Calculations on a shorted ferroelectric capacitor with P4mm KNbO3(001) meeting the terminal Ni plane of NiAl(001) at both interfaces (17 cation planes thick, ending in NbO2, CsCl-type NiAl strained to fit the film, abrupt single-domain model) with RPBE on r2SCAN+rVV10 geometries (remark: not checked against measurements; sensitive to the k-mesh; carriers spilled into the film in r2SCAN+rVV10, so barriers and fields reflect a pinned band edge, not the interface) yield an Ez in the film (+z along the out-of-plane polarization) of -1.1 MV/cm.
With RPBE on r2SCAN+rVV10 geometries, we obtain for a short-circuited W(110)/Hf0.5Zr0.5O2(001)/W(110) capacitor with a polar Pca2_1 film (8 cation planes thick, ordered alloy, bcc W strained to fit the film, abrupt single-domain model, polarization counted from cubic fluorite) (remark: not checked against measurements) an Ez in the film (+z along the out-of-plane polarization) of 1.4 MV/cm.
With LDA on r2SCAN+rVV10 geometries, we obtain for a short-circuited Pt(111)/wurtzite ZnO(0001)/Pt(111) capacitor (8 cation planes thick, fcc Pt strained to fit the film, abrupt single-domain model) (remark: not checked against measurements; carriers spilled into the film in r2SCAN+rVV10, so barriers and fields reflect a pinned band edge, not the interface) an Ez in the film (+z along the out-of-plane polarization) of 3.2 MV/cm.
Calculations on a short-circuited Mo(110)/wurtzite Al0.75Sc0.25N(0001)/Mo(110) capacitor (8 cation planes thick, ordered alloy with zigzag chains of the rarer cation, bcc Mo strained to fit the film, abrupt single-domain model) with PBEsol on r2SCAN+rVV10 geometries (remark: not checked against measurements; the electrode is strained by up to 6.3%) yield an Ez in the film (+z along the out-of-plane polarization) of 4.2 MV/cm.
With RPBE on r2SCAN+rVV10 geometries, we obtain for tetragonal (P4mm) BaTiO3(001) sandwiched between SrO-terminated SrRuO3(001) electrodes under short-circuit conditions (17 cation planes thick, ending in TiO2, cubic perovskite SrRuO3 strained to fit the film, abrupt single-domain model, with Al in place of all the outermost cations at its top interface, polarized toward the top interface) (remark: not checked against measurements; sensitive to spin) an Ez in the film (+z along the out-of-plane polarization) of -0.1 MV/cm.
With RPBE on r2SCAN+rVV10 geometries, we obtain for a short-circuited Ru(0001)/Hf0.5Zr0.5O2(111)/Ru(0001) capacitor with a polar Pca2_1 film (6 cation planes thick, ordered alloy, hcp Ru strained to fit the film, abrupt single-domain model, polarization counted from cubic fluorite, with 1/2 O removed and 1/2 N added for each outermost cation at its top interface, polarized away from the top interface) (remark: not checked against measurements) an Ez in the film (+z along the out-of-plane polarization) of 2.3 MV/cm.
With RPBE on r2SCAN+rVV10 geometries, we obtain for a shorted capacitor of tetragonal (P4mm) BaTiO3 (001) between Pt(001) electrodes (17 cation planes thick, ending in BaO, at -2% biaxial strain, fcc Pt strained to fit the film, abrupt single-domain model) (remark: not checked against measurements) an Ez in the film (+z along the out-of-plane polarization) of 1.2 MV/cm.
Calculations on a short-circuited Ta(110)/Hf0.5Zr0.5O2(001)/Ta(110) capacitor with a polar Pca2_1 film (8 cation planes thick, ordered alloy, bcc Ta strained to fit the film, abrupt single-domain model, polarization counted from cubic fluorite) with RPBE on r2SCAN+rVV10 geometries (remark: not checked against measurements) yield an Ez in the film (+z along the out-of-plane polarization) of 2.0 MV/cm.
Calculations on a short-circuited CoSi2(001)/Hf0.5Zr0.5O2(001)/CoSi2(001) capacitor with a ferroelectric Pca2_1 film and Co-terminated electrodes (8 cation planes thick, ordered alloy, fluorite-type CoSi2 strained to fit the film, abrupt single-domain model, polarization counted from cubic fluorite) with LDA on r2SCAN+rVV10 geometries (remark: not checked against measurements; the electrode is strained by up to 5.1%) yield an Ez in the film (+z along the out-of-plane polarization) of 6.0 MV/cm.
Calculations on a shorted thin-film capacitor of wurtzite-structured AlN(0001) with Si-terminated CoSi2(001) as top and bottom electrodes (8 cation planes thick, fluorite-type CoSi2 strained to fit the film, abrupt single-domain model) with RPBE on r2SCAN+rVV10 geometries (remark: not checked against measurements; an electrode reconstructed) yield an Ez in the film (+z along the out-of-plane polarization) of 6.3 MV/cm.
Calculations on a shorted capacitor of wurtzite AlN (0001) between Rh(110) electrodes (8 cation planes thick, fcc Rh strained to fit the film, abrupt single-domain model) with RPBE on r2SCAN+rVV10 geometries (remark: not checked against measurements) yield an Ez in the film (+z along the out-of-plane polarization) of -5.5 MV/cm.
Calculations on the short-circuited Ni/o-Hf0.5Zr0.5O2/Ni heterostructure (polar Pca2_1 phase, all layers (001)-oriented) (8 cation planes thick, ordered alloy, fcc Ni strained to fit the film, abrupt single-domain model, polarization counted from cubic fluorite) with PBEsol on r2SCAN+rVV10 geometries (remark: not checked against measurements) yield an Ez in the film (+z along the out-of-plane polarization) of 0.9 MV/cm.